{"formula": "initially clean Al(111) after adsorption of 4.8 Cl atoms per nm²", "case": "0.83 nm² cell", "xc": "r2SCAN+rVV10", "remark": "a rebuilt layer, which a real surface needn't reach; from a provisional projection", "mean Cl-Al ICOHP (added Cl bonded to 1 Al, with at least one of those over 0.6 Å above it) [eV]": -5.89, "mean Cl-Al bond order ICOBI (added Cl bonded to 1 Al, with at least one of those over 0.6 Å above it)": 0.70}
{"formula": "initially clean α-Al2O3(0001) surface with 7.3 O atoms per nm² each replaced by 2 Cl", "case": "1.37 nm² cell", "xc": "r2SCAN+rVV10", "remark": "a rebuilt layer, which a real surface needn't reach; from a provisional projection", "mean Cl-Al ICOHP (added Cl bonded to 2 Al) [eV]": -4.77, "mean Cl-Al bond order ICOBI (added Cl bonded to 2 Al)": 0.53}